Simulation summary

| Formula | Symmetry | Functional | Remark | Magnetic moment per atom [μB per atom] |
|---|---|---|---|---|
| BaAgZnO3 | Cm | r2SCAN meta-GGA | - | 0.0 |
| Ca2TiSe4 | Pnma | r2SCAN meta-GGA | - | 0.0 |
| Cu4SnTe4 | C2/m, #12 | r2SCAN meta-GGA | - | 0.0 |
| CuGa | P-3m1 | r2SCAN meta-GGA | - | 0.0 |
| PtV2O6 | P42/mnm, #136 | r2SCAN meta-GGA | - | 0.0 |
| Bi4TeS5 | R3m, #160 | r2SCAN+rVV10 | - | 0.0 |
| CaGe2Bi2 | P63/mmc, #194 | r2SCAN meta-GGA | - | 0.0 |
| LiAlTiSe4 | I-4, #82 | HSEsol | - | 0.0 |
| Cr2CN | P63/mmc, #194 | r2SCAN meta-GGA | - | 0.0 |
| Na4MnO4 | Cmcm, #63 | r2SCAN+U | - | 0.3 |
| Tl2PdTe2 | Pbam, #55 | r2SCAN+rVV10 | - | 0.0 |
| YCu2Si | Cmcm, #63 | r2SCAN meta-GGA | - | 0.0 |
| Sr6Ge | P-31m, #162 | r2SCAN meta-GGA | the magnetic order is undecided | 0.3 |
| Ag2RhSiSe5 | P-1, #2 | r2SCAN+rVV10 | the magnetic order is undecided | 0.0 |
| HfSn2O6 | Cmmm, #65 | r2SCAN+rVV10 | - | 0.0 |
| Ba2CrS4 | Pnma | HSE06 hybrid DFT | - | 0.0 |
| Ta3Nb2Ir15 | R-3m, #166 | r2SCAN meta-GGA | - | 0.0 |
| Cu5FeIn6O13 | P-6m2, #187 | r2SCAN+U | - | 0.0 |
| CrVSbTe3 | Pnma | r2SCAN+rVV10 | - | 0.0 |
| NaTi2Ge2NOF18 | P1, #1 | r2SCAN meta-GGA | - | 0.0 |
| GaNbO2 | P21, #4 | r2SCAN meta-GGA | the magnetic order is undecided | 0.0 |
| KNiO2 | P21/c | r2SCAN+U | the magnetic order is undecided | 0.0 |
| CuAl3Te5 | P1 | r2SCAN meta-GGA | - | 0.0 |
| Y2GeS | I41/amd, #141 | r2SCAN+rVV10 | - | 0.0 |
| Ta2Bi2O | Cmmm, #65 | r2SCAN+rVV10 | - | 0.0 |
| Ba2ZrTiO6 | Fm-3m, #225 | r2SCAN meta-GGA | - | 0.0 |
| CdSn2As | P-3m1, #164 | r2SCAN+rVV10 | - | 0.0 |
| CaAlF5 | Cmcm, #63 | r2SCAN meta-GGA | - | 0.0 |
| Li2(B2H7)(BH4) | Pmn21, #31 | r2SCAN meta-GGA | - | 0.0 |
| Ge2NbO6 | R-3m, #166 | r2SCAN meta-GGA | the magnetic order is undecided | 0.0 |
| MnAl | I41/amd | r2SCAN meta-GGA | - | 1.5 |
| SiCO4 | C2, #5 | r2SCAN+rVV10 | - | 0.0 |